r2SCAN + SOC run on Ag2CdSnSeS3 (space group Cm), electrons (remark: The undoped crystal's own electrons and holes change the coefficient by 10 μV/K or more up to 10¹⁸ per cm³ at 900 K, and the second set's often at heavier doping and lower temperature too. Those values hang on the gap, and on giving electrons and holes the same relaxation time. r2SCAN usually makes a gap too narrow. HSE06 gives these bands a gap of 1.14 eV) finished: thermopower at 300 K for a doping level of 1e+18 cm⁻³ = -223 μV K⁻¹, thermopower at 300 K for a doping level of 1e+19 cm⁻³ = -80 μV K⁻¹, thermopower at 300 K for a doping level of 1e+20 cm⁻³ = -26 μV K⁻¹
DFT (r2SCAN) run on BOF (space group Cm) finished: refractive index for light polarized at θ = 56° from z and φ = 180° from x = 1.354, refractive index for light polarized at θ = 34° from z and φ = 0° from x = 1.429, n (E ∥ b) = 1.558
DFT (r2SCAN) run on Pt2AlCrO8 (space group Immm) finished: ΔH_f = -1.54 eV per atom
DFT (r2SCAN) run on CdZnSeS (space group R3m) finished: ΔH_f = -0.79 eV per atom